FeGe (C2/m) by r2SCAN+DMFT at 600 K with a fixed double counting => resistivity's change with a tenth of the assumed scattering rate 14 %, paramagnet's electronic thermal conductivity at 600 K by DMFT 11.1 W/(m K)
(010) YRhGa3Ge surface (Cmcm, orthorhombic) by r²SCAN => work function 4.19 eV
Cs2W3O9(TeO3) (P6_3, hexagonal) by r2SCAN+rVV10 => shear modulus 34 GPa, Young's modulus 87 GPa
(001) P4S3 surface (Pnma, orthorhombic) by r2SCAN+rVV10 => surface energy 0.20 J/m2
Ru3Rh (P6_3/mmc, hexagonal) by r²SCAN => computed band gap 0.00 eV
CaHfN2 (R-3m, rhombohedral) by r2SCAN+rVV10 => net magnetic moment 0.00 μB/atom
stannite Cu2CdSiTe4 by r2SCANh => formation energy -0.29 eV/atom
La2Mn2O3Se2 (I4/mmm) by r2SCAN with the gap of HSE06, with independent particles => film's extinction coefficient k at 248 nm 0.72, film's refractive index n at 248 nm 2.81
AgHg2AlS4 (I-4, tetragonal) by strained cells' stresses (r2SCAN) => longitudinal modulus, as AMSET was given it 87 GPa
Ca3Pd2Bi3 (Cmcm, orthorhombic) by r²SCAN => width of the hyperbolic range of photon energy 0.00 eV, chroma C* 3, lightness L* 72, redness a* 2, yellowness b* -2, least plasma energy over polarisations 2.09 eV
Sr4IrO6 (R-3c, rhombohedral) by HSE => birefringence at 193 nm on HSE06's bands 0.116, refractive index at 193 nm on HSE06's bands 2.54
BaGa (R-3m, rhombohedral) by optB86b-vdW => computed band gap 0.00 eV